## aqueous cleavage of the Si-O bond of SiH(SiH3)2-OH (a cluster model of silicon) by HF2⁻, 3 additional explicit H₂O, etchant at 1 mol L⁻¹, associative reaction path
PBE0-D3(BJ)/SMD//B3LYP-D4 results
remark: this method missed its lab check
Gibbs energy of the reactant complex relative to the separated reactants (25 °C): 18.8 kJ/mol
Gibbs energy of the first transition state relative to the separated reactants (Si-F forms and 2 H transfers, 25 °C): 56.3 kJ/mol
Gibbs energy of the intermediate relative to the separated reactants (adduct, 25 °C): 40.2 kJ/mol
Gibbs energy of the second transition state relative to the separated reactants (Si-O breaks and 2 H transfers, 25 °C): 48.5 kJ/mol
Gibbs energy of the product complex relative to the separated reactants (25 °C): 12.4 kJ/mol

## HF-induced splitting of SiH₂(GeH₃)-GeH₃ (SiGe model cluster) at its Si–Ge bond with H₃O⁺ as co-reactant under aqueous conditions, direct mechanism with no adduct intermediate, 3 additional explicit waters, preformed etchant complex at 1 mol/L
LC-ωPBE-D3(BJ)/SMD//B3LYP-D4 results
remark: this method missed its lab check
Gibbs energy of the reactant complex relative to the separated reactants (25 °C): 25.4 kJ/mol
Gibbs energy of the transition state relative to the separated reactants (Si-F forms, Si-Ge breaks and 3 H transfers, 25 °C): 140.3 kJ/mol
Gibbs energy of the product complex relative to the separated reactants (25 °C): -29.4 kJ/mol

## oxidation reaction between H₂O₂(aq) and the germanium-silicon bond of Ge(OSiH₃)₃-SiH₃ (cluster representation of SiGe with its native oxide on top), reactants plus 3 explicit H2O, etchant conc. 1 M, multistep oxidative route
ωB97M-V/SMD//B3LYP-D4 results
remark: this method missed its lab check
Gibbs energy of the reactant complex relative to the separated reactants (25 °C): 26.2 kJ/mol
Gibbs energy of the first intermediate relative to the separated reactants (with the bond whole, 25 °C): 68.1 kJ/mol
Gibbs energy of the second transition state relative to the separated reactants (Ge-Si breaks, 25 °C): 78.7 kJ/mol
Gibbs energy of the second intermediate relative to the separated reactants (with the bond broken and nothing in its place, 25 °C): 4.1 kJ/mol
Gibbs energy of the third transition state relative to the separated reactants (Ge-O forms, O-O breaks and H transfer, 25 °C): 59.8 kJ/mol
Gibbs energy of the product complex relative to the separated reactants (25 °C): -416.3 kJ/mol

## Si-H scission by H2O (aq., Si(GeH₃)F₂-H cluster for SiGe), pure water, 3 explicit water molecules added, via the associative pathway
LC-ωPBE-D3(BJ)/SMD//B3LYP-D4 results
remark: this method missed its lab check
Gibbs energy of the reactant complex relative to the separated reactants (25 °C): 21.4 kJ/mol
Gibbs energy of the first transition state relative to the separated reactants (Si-O forms and 2 H transfers, 25 °C): 45.3 kJ/mol
Gibbs energy of the intermediate relative to the separated reactants (adduct, 25 °C): 25.3 kJ/mol
Gibbs energy of the second transition state relative to the separated reactants (Si-H breaks and H transfer, 25 °C): 66.9 kJ/mol
Gibbs energy of the product complex relative to the separated reactants (25 °C): -80.6 kJ/mol

## aqueous oxidation of the Si-As bond of Si(OH)3-AsH2 (a cluster model of arsenic-doped silicon) by peracetic acid, reactants plus 3 explicit H2O, etchant conc. 1 M, multistep oxidative route
PBE0-D3(BJ)/SMD//B3LYP-D4 results
remark: this method missed its lab check
Gibbs energy of the reactant complex relative to the separated reactants (25 °C): 16.7 kJ/mol
Gibbs energy of the first transition state relative to the separated reactants (As-O forms and O-O breaks, 25 °C): 66.4 kJ/mol
Gibbs energy of the first intermediate relative to the separated reactants (with the bond whole after the oxidant has split, 25 °C): -257.3 kJ/mol
Gibbs energy of the second transition state relative to the separated reactants (Si-O forms, 25 °C): -230.4 kJ/mol
Gibbs energy of the second intermediate relative to the separated reactants (adduct after the oxidant has split, 25 °C): -243.2 kJ/mol
Gibbs energy of the third transition state relative to the separated reactants (Si-As breaks, 25 °C): -236.7 kJ/mol

## Ge–H bond scission by HF₂⁻(aq) in the GeH(GeH₃)₂-H cluster model of germanium, with 2 extra water molecules treated explicitly, 1 mol L⁻¹ etchant, direct pathway involving no adduct
ωB97M-V/C-PCM//B3LYP-D4 results
remark: this method missed its lab check
Gibbs energy of the reactant complex relative to the separated reactants (25 °C): 38.7 kJ/mol
Gibbs energy of the transition state relative to the separated reactants (Ge-F forms, Ge-H breaks and H transfer, 25 °C): 143.1 kJ/mol
Gibbs energy of the product complex relative to the separated reactants (25 °C): 20.2 kJ/mol

## cleavage of the Si–O bond by H₂O₂ (O–O bond retained) in water for the Si(OSiH₃)₃-OH cluster model of SiO₂, 3 additional explicit H₂O, etchant at 1 mol L⁻¹, associative reaction path
ωB97M-V/SMD//B3LYP-D4 results
remark: this method missed its lab check
Gibbs energy of the reactant complex relative to the separated reactants (25 °C): 24.5 kJ/mol
Gibbs energy of the first transition state relative to the separated reactants (Si-O forms and 3 H transfers, 25 °C): 87.9 kJ/mol
Gibbs energy of the intermediate relative to the separated reactants (adduct, 25 °C): 70.5 kJ/mol
Gibbs energy of the second transition state relative to the separated reactants (Si-O breaks, 25 °C): 74.1 kJ/mol
Gibbs energy of the product complex relative to the separated reactants (25 °C): 40.9 kJ/mol

## Si–O bond-breaking reaction in aqueous HF₂⁻ etching of strained SiO₂, modeled at SiF₂-O in the ring cluster SiF₂O(SiH₂O)₂, 3 additional explicit H₂O, etchant at 1 mol L⁻¹, associative reaction path
PBE0-D3(BJ)/SMD//B3LYP-D4 results
remark: this method missed its lab check
Gibbs energy of the reactant complex relative to the separated reactants (25 °C): 25.0 kJ/mol
Gibbs energy of the first transition state relative to the separated reactants (Si-F forms, 25 °C): 30.6 kJ/mol
Gibbs energy of the first intermediate relative to the separated reactants (adduct, 25 °C): 11.4 kJ/mol
Gibbs energy of the second transition state relative to the separated reactants (Si-O forms and H transfer, 25 °C): 25.2 kJ/mol
Gibbs energy of the second intermediate relative to the separated reactants (adduct, 25 °C): 10.9 kJ/mol
Gibbs energy of the third transition state relative to the separated reactants (2 H transfers, 25 °C): 20.0 kJ/mol

## H₃PO₄-assisted Si-O hydrolysis step in aqueous etching of SiO₂ (modeled by the Si(OH)₂F-OSiH₃ cluster), 3 additional explicit H₂O, etchant at 1 mol L⁻¹, associative reaction path
PBE0-D3(BJ)/SMD//B3LYP-D4 results
remark: this method missed its lab check
Gibbs energy of the reactant complex relative to the separated reactants (25 °C): 19.3 kJ/mol
Gibbs energy of the first transition state relative to the separated reactants (Si-O forms, 25 °C): 53.8 kJ/mol
Gibbs energy of the first intermediate relative to the separated reactants (adduct, 25 °C): 46.3 kJ/mol
Gibbs energy of the second transition state relative to the separated reactants (H transfer, 25 °C): 43.6 kJ/mol
Gibbs energy of the second intermediate relative to the separated reactants (adduct, 25 °C): 45.8 kJ/mol
Gibbs energy of the third transition state relative to the separated reactants (H transfer, 25 °C): 46.0 kJ/mol

## aqueous cleavage of the Si-N bond of Si(SiH3)(NH2)2-NHSiH3 (a cluster model of silicon-rich nitride) by water (helped by H3PO4), 3 additional explicit H₂O, etchant at 1 mol L⁻¹, associative reaction path
LC-ωPBE-D3(BJ)/SMD//B3LYP-D4 results
remark: this method missed its lab check
Gibbs energy of the reactant complex relative to the separated reactants (25 °C): -11.4 kJ/mol
Gibbs energy of the first transition state relative to the separated reactants (Si-O forms, 25 °C): 21.9 kJ/mol
Gibbs energy of the first intermediate relative to the separated reactants (adduct, 25 °C): -7.9 kJ/mol
Gibbs energy of the second transition state relative to the separated reactants (2 H transfers, 25 °C): -8.2 kJ/mol
Gibbs energy of the second intermediate relative to the separated reactants (adduct, 25 °C): -57.6 kJ/mol
Gibbs energy of the third transition state relative to the separated reactants (H transfer, 25 °C): -18.0 kJ/mol

## H₃PO₄-induced splitting of Si(OSiH₃)(OH)F-OSiH₃ (SiO₂ model cluster) at its Si–O bond under aqueous conditions, 3 additional explicit H₂O, etchant at 1 mol L⁻¹, associative reaction path
ωB97M-V/SMD//B3LYP-D4 results
remark: this method missed its lab check
Gibbs energy of the reactant complex relative to the separated reactants (25 °C): 11.4 kJ/mol
Gibbs energy of the first intermediate relative to the separated reactants (adduct, 25 °C): 39.4 kJ/mol
Gibbs energy of the second transition state relative to the separated reactants (H transfer, 25 °C): 53.8 kJ/mol
Gibbs energy of the second intermediate relative to the separated reactants (adduct, 25 °C): 52.6 kJ/mol
Gibbs energy of the third transition state relative to the separated reactants (Si-O breaks, 25 °C): 53.9 kJ/mol
Gibbs energy of the product complex relative to the separated reactants (25 °C): 32.0 kJ/mol

## the aqueous cleavage of the Si-O bond of Si(OSiH3)2(OCH3)-OSiH3 (a cluster model of SiO2) by HF, 3 further explicit waters, etchant at 1 mol/L, associative path
PBE0-D3(BJ)/SMD//B3LYP-D4 results
remark: this method missed its lab check
Gibbs energy of the reactant complex relative to the separated reactants (25 °C): 29.0 kJ/mol
Gibbs energy of the first transition state relative to the separated reactants (Si-F forms and H transfer, 25 °C): 70.7 kJ/mol
Gibbs energy of the first intermediate relative to the separated reactants (adduct, 25 °C): 54.8 kJ/mol
Gibbs energy of the second intermediate relative to the separated reactants (adduct, 25 °C): 51.5 kJ/mol
Gibbs energy of the product complex relative to the separated reactants (25 °C): 29.9 kJ/mol

## aqueous cleavage of the Si-Si bond of SiH2(OH)-SiH2BH3⁻ (a cluster model of boron-doped silicon) by water, direct pathway with no adduct intermediate, in pure water, 3 extra water molecules treated explicitly
ωB97M-V/C-PCM//B3LYP-D4 results
remark: this method missed its lab check
Gibbs energy of the reactant complex relative to the separated reactants (25 °C): 15.7 kJ/mol
Gibbs energy of the transition state relative to the separated reactants (Si-O forms, Si-Si breaks and 4 H transfers, 25 °C): 183.7 kJ/mol
Gibbs energy of the product complex relative to the separated reactants (25 °C): -91.9 kJ/mol

## the aqueous cleavage of the Si-H bond of SiH(GeH3)2-H (a cluster model of SiGe) by F⁻, 3 further explicit waters, etchant at 1 mol/L, associative path
ωB97M-V/SMD//B3LYP-D4 results
remark: this method missed its lab check
Gibbs energy of the reactant complex relative to the separated reactants (25 °C): 34.4 kJ/mol
Gibbs energy of the first transition state relative to the separated reactants (Si-F forms, 25 °C): 53.5 kJ/mol
Gibbs energy of the intermediate relative to the separated reactants (adduct, 25 °C): 46.5 kJ/mol
Gibbs energy of the second transition state relative to the separated reactants (Si-H breaks and H transfer, 25 °C): 122.3 kJ/mol
Gibbs energy of the product complex relative to the separated reactants (25 °C): -18.2 kJ/mol

## hydrolytic Ta–N bond scission by H2O in aqueous solution (oxidised tantalum nitride surface modelled as a TaO(OH)₂-NHTaO(OH)₂ cluster), extra explicit H2O: 3, medium: pure water, reaction: hydrolysis
LC-ωPBE-D3(BJ)/SMD//B3LYP-D4 results
remark: this method missed its lab check; includes the metal's uptake of water; the metal may hold too few waters; forms with a further bridge, which can be much lower, were left out
Gibbs energy of the reactant complex relative to the separated reactants (25 °C): -116.9 kJ/mol
Gibbs energy of the transition state relative to the separated reactants (Ta-N breaks, 25 °C): -69.9 kJ/mol
Gibbs energy of the product complex relative to the separated reactants (25 °C): -133.8 kJ/mol

## HF-promoted aqueous hydrolysis of the B–O bond in the borosilicate glass model cluster B(OH)₂–OSi(OH)₃, 3 additional explicit H₂O, etchant at 1 mol L⁻¹, associative reaction path
LC-ωPBE-D3(BJ)/SMD//B3LYP-D4 results
remark: this method missed its lab check
Gibbs energy of the reactant complex relative to the separated reactants (25 °C): 21.6 kJ/mol
Gibbs energy of the first transition state relative to the separated reactants (B-O forms, 25 °C): 56.6 kJ/mol
Gibbs energy of the intermediate relative to the separated reactants (adduct, 25 °C): 43.2 kJ/mol
Gibbs energy of the second transition state relative to the separated reactants (B-O breaks and 3 H transfers, 25 °C): 52.7 kJ/mol
Gibbs energy of the product complex relative to the separated reactants (25 °C): 26.1 kJ/mol